Formula; Symmetry; Case; Method; Result
Ag13In3; Amm2, orthorhombic; Si_In (next to 11 Ag and 1 In), 1-in-6 replacement; r2SCAN meta-GGA; average DOS within approximately ±0.4 eV of the Fermi level 0.257 states/eV per atom
RhPtPd4; C2/m; (001) surface, 4.2 Å film; r2SCAN+SOC; average DOS within approximately ±0.2 eV of the Fermi level 1.961 states/eV per atom